First-principles data

bare Ru(0001), Hf(NO3)4 adsorbed on a full inhibitor layer of butanethiol (bound by BuSH → C4H9S* + ½ H2; 5.7 per nm²), 1.57 nm² cell | optB88-vdW//r²SCAN+rVV10 (remark: not checked against measurements; the adsorbed precursor is ionized, so this holds only at about one per cell) | adsorption energy for molecular (undissociated) adsorption, negative if favourable: -1.03 eV